Computed values

| compound | space group | case | method | remark | result |
|---|---|---|---|---|---|
| Mg2N2Sr | P-3m1, trigonal | N vacancy defect, under the most favorable growth conditions for the defect | r2SCAN with HSE06 band edges | further charges may be stable | ΔEf(q = +3) with the Fermi energy at the VBM -1.61 eV; ΔEf(q = +2) with the Fermi energy at the VBM -1.34 eV; ΔEf(q = +1) with the Fermi energy at the VBM -0.23 eV; ΔEf(q = 0) with the Fermi energy at the VBM 2.66 eV |
| Ruddlesden-Popper O4SnSr2 | I4/mmm, tetragonal | Sn antisite on the Sr site, under the most favorable growth conditions for the defect | r2SCAN with HSE06 band edges | further charges may be stable | ΔEf(q = +2) with the Fermi energy at the VBM -2.83 eV; ΔEf(q = +1) with the Fermi energy at the VBM -0.16 eV; ΔEf(q = 0) with the Fermi energy at the VBM 1.66 eV |